Calculated properties

1. PtAg3 (Pm-3m): r2SCAN density 12.94 g/cm^3, cohesive energy E<sub>c</sub> 3.58 eV per atom, total density of states (TDOS) at E<sub>F</sub> 0.30 per eV per atom
2. InScS<sub>3</sub> (I4<sub>1</sub>/amd): r²SCAN+rVV10 cell volume per atom 23.1 Å³ per atom
3. SrN2 (I4/mmm): r2SCAN modulus of elasticity in shear 38 GPa, E 98 GPa
4. orthoferrite TbFeO<sub>3</sub>: Meep, on r²SCAN+U with the gap of HSE06 polarization extinction ratio (PER) of the wire grid at 365 nm 0.3 dB, wire-grid transmission for the passed polarisation at 365 nm 96 %
5. Ir<sub>4</sub>Fe<sub>5</sub> (I4/mmm): r2SCAN bulk modulus K 240 GPa
6. Cu2HfSe3 (C2/m): HSE06 calculated minimum vertical gap between the valence and conduction bands 1.48 eV, calculated band gap with SOC 1.21 eV
7. Mn<sub>3</sub>Si<sub>2</sub>Se<sub>6</sub> (P-31c): r2SCAN bulk modulus K 47 GPa
8. PtMgSm<sub>2</sub>O<sub>6</sub> (P2<sub>1</sub>/c), (011)-oriented surface: r2SCAN specific surface energy 1.78 J/m^2